Compound & Method & Remark & Result \\
\hline
single Ir adatom on 1 ML pseudomorphic Ir/Cu(111) & r2SCAN+rVV10 & the added element's arrangement is assumed & adatom–Ir bond length (shortest) at the lowest-barrier diffusion transition state 2.46 Å; height above the topmost atom of the clean surface at the saddle point of the lowest-barrier hop 2.09 Å; Bader charge at the transition state for the most favourable hop -0.02 e; abs(μ$_{spin}$) on the adatom (Hirshfeld, easiest-hop saddle) 0.00 μ_B \\
single Ir adatom at an A-type step on Ir(111) with 50% In in the edge row, at every other site & r2SCAN+rVV10 & the adatom is metastable, as it's lower once it enters or rearranges the surface; the added element's arrangement is assumed & distance to the nearest Ir atom at the step's foot 2.52 Å; q$_{Bader}$ at the step foot -0.20 e; Hirshfeld local magnetic moment magnitude at the bottom of the step 0.00 μ_B \\
isolated Mo adatom on 2 ML of pseudomorphic Ir on Rh(111) & DFT (PBEsol) & the added element's arrangement is assumed & adatom–Ir bond length (shortest) at the lowest-barrier diffusion transition state 2.29 Å; height above the topmost atom of the clean surface at the saddle point of the lowest-barrier hop 1.83 Å; Bader charge at the transition state for the most favourable hop 0.75 e; abs(μ$_{spin}$) on the adatom (Hirshfeld, easiest-hop saddle) 0.00 μ_B \\